Ca₁₆Ge₁₆PN₃₁ (101̄) in C2 by r2SCAN => E_surf 2.02 J/m2